Simulation summary

MnMgTe2 (space group P-3m1)
functional: HSE06
calculated band-gap energy: 1.3 eV

HfZnAl2 (space group P4/mmm)
functional: r²SCAN
magnetization M: 0.0 Bohr magnetons per atom

NbZrC2 (space group R-3m), C_i defect
functional: r²SCAN
E_bind (single C interstitial): -3.61 eV
relaxation volume Ω_rel of an interstitial carbon atom: 8.2 Å3
ΔM_tot of the cell on adding one C atom: 0.00 Bohr magnetons

MoScSi (space group Pnma)
functional: r²SCAN
E_form: -0.7 eV/atom

Ir5Rh (space group Cmmm)
functional: r²SCAN
E_form: 0.0 eV/atom

Sc6AsSe3 (space group P21/m), (1 0 0) surface plane
functional: r²SCAN
remark: on (100), next to Sc
r2SCAN dissociative adsorption energy of H2 (adjacent fragments): -1.98 eV

Hg3CdTe4 (space group P-43m)
functional: HSE06+D3
calculated E_g (direct): 0.44 eV
calculated band-gap energy (incl. SOC): 0.14 eV
D_calc: 7.60 g/cm3
decomposition energy ΔE_d (compound minus competing phases): 3 meV/atom

ScAg2In (space group Fm-3m)
functional: r²SCAN
E_form: -0.3 eV/atom

SrTl2Te2 (space group R-3m)
functional: r²SCAN+rVV10
shear modulus G: 15 GPa
Young's modulus: 38 GPa

Zn4Pt2Th (space group I4/mmm)
functional: r²SCAN
magnetization M: 0.0 Bohr magnetons per atom

LaSr2SbO6 (space group P21/c)
functional: HSE06
E_form: -2.7 eV/atom

Ir4MgSc3 (space group R-3m)
functional: r²SCAN
shear modulus G: 82 GPa
Young's modulus: 211 GPa

dihafnium nitride (space group P42/mnm), (2 1 0) surface plane
functional: GGA-PBEsol
specific surface energy: 2.3 J/m^2

Sn2ZnHgSb4 (space group I-4)
functional: r²SCAN+rVV10
magnetization M: 0.0 Bohr magnetons per atom

Mg3CoV16O36 (space group I4)
functional: r²SCAN+U
bulk modulus B_0: 81 GPa

Ir3Sr2O8 (space group C2/m)
functional: r²SCAN
equilibrium crystal shape (ECS) elongation: 1.23
flatness of the Wulff construction: 1.18
fraction of the Wulff shape covered by the predominant {hkl} family: 29 %
surface energy weighted by Wulff facet area fractions: 1.00 J/m^2
energy of formation for a particle 5 nanometres in size: -1.496 eV/atom
Wadell sphericity of the Wulff polyhedron: 0.91